With EDIP (force field), we obtain for 2H-silicon carbide (+1.6% uniaxial deformation along [1-100]) a strain energy per atom of 3.118 meV atom⁻¹ and a uniaxial stress (+ tensile, − compressive) of 6.016 GPa. With SevenNet-0+D3(BJ) (machine-learned potential), we obtain for Bi2GaInS2 (No. 8) (sheared by +3.38% between the [001] and [010] axes) a strain energy per atom of -0.079 meV atom⁻¹ and a τ of -0.025 GPa. With DFT-LDA, we obtain for Al5C3N (P63mc) (+2% biaxial strain in the (0001) plane, other dimensions held) a strain energy per atom of 12.07 meV atom⁻¹ and a half-trace of the in-plane stress tensor (compression negative) of 8.646 GPa. Calculations on tungsten (No. 223) (ε_biax = +1.5% in the (001) plane) with spline MEAM (force field) yield a strain energy per atom of 12.54 meV atom⁻¹ and a half-trace of the in-plane stress tensor (compression negative) of 8.211 GPa. With DFT-LDA, we obtain for zinc silicon nitride (No. 166) (+0.5% uniaxial deformation along [11-20]) a strain energy per atom of 0.341 meV atom⁻¹ and a uniaxial stress (+ tensile, − compressive) of 2.547 GPa. Calculations on Ga4In2NP4As (No. 1) (ε_biax = +1% in the (100) plane) with r²SCAN+rVV10 yield a strain energy per atom of 1.996 meV atom⁻¹ and a half-trace of the in-plane stress tensor (compression negative) of 1.557 GPa. With GGA-PBEsol, we obtain for Cd2Pb2S3Te (No. 8) (+1.6% uniaxial deformation along [010]) a strain energy per atom of 1.070 meV atom⁻¹ and a uniaxial stress (+ tensile, − compressive) of 0.859 GPa. Calculations on AlCdSiN3 (No. 4) (ε_biax = -1.5% in the (100) plane) with SevenNet-0 (machine-learned potential) yield a strain energy per atom of 5.377 meV atom⁻¹ and a half-trace of the in-plane stress tensor (compression negative) of -4.971 GPa.